DFT results

When an O vacancy with added NH near the interface of amorphous SiO2 on amorphous InGaZnO4 (0.3 Å into the amorphous SiO2 from interface 1) is calculated with HSE06 (remark: one site in one model; the passivant doesn't stay bonded at the defect; this method missed its lab check), the Fermi-contact term A_iso for O-17, atom of highest spin density, q = +4 is -40.8 MHz.
We ran HSE06 on Zn on Hf's site near the interface of amorphous HfO2 on amorphous InGa3Zn2O8 (1.0 Å into the amorphous HfO2 from interface 1, at a site bonded to 5 O) (remark: one site in one model; this method missed its lab check) and found that its Fermi-contact term A_iso for O-17, atom of highest spin density, q = +1 is -45.7 MHz.
We ran HSE06 on carbon in place of silicon close to where SiO2 meets the polar surfaces of the 4H polytype of SiC (5.2 Å deep in a-SiO2 on C-face 4H-SiC (000-1), interface 2, 4 O neighbours) (remark: one site in one model; this method missed its lab check) and found that its Fermi-contact term A_iso for O-17, atom of highest spin density, q = +1 is -37.6 MHz.
We ran HSE06 on interstitial-type Cl defect near the boundary of non-crystalline HfO2 on non-crystalline InGaZn4O7 (3.2 Å into the amorphous InGaZn4O7 from interface 2, bonded to 3 Hf + 1 In + 1 Zn at charge +3, bonded to 2 Zn at charge -1) (remark: one site in one model; this method missed its lab check) and found that its Fermi-contact term A_iso for O-17, atom of highest spin density, q = 0 is -69.8 MHz.